DFT results

r2SCAN, initial state alone gives KSi2P3 (C2/c) (element: P) an average P 2p3/2 binding energy in the initial-state approximation of 127.09 eV and a range of initial-state P 2p3/2 binding energies across sites of 0.90 eV.